DFT results

- monoclinic Cr2F5 (chromium(II,III) fluoride) (C2/c, monoclinic): r²SCAN modulus of rigidity (G) 33 GPa, Young's modulus 81 GPa
- orthorhombic Lu2WO6 (P212121, orthorhombic): r²SCAN modulus of rigidity (G) 72 GPa, Young's modulus 188 GPa
- monoclinic AuSbTe (C2/c, monoclinic): r²SCAN+rVV10 modulus of rigidity (G) 25 GPa, Young's modulus 62 GPa
- orthorhombic Ag2FeGeS4 (Pmn21, orthorhombic): r²SCAN modulus of rigidity (G) 18 GPa, Young's modulus 50 GPa